Calculated properties

| Compound | Symmetry | Method | Result |
|---|---|---|---|
| SrGaSbO5 | #15 | r²SCAN | magnetic moment 0.00 μB/atom |
| GdTiO3 | Pnma | r²SCAN | formation energy -3.51 eV/atom |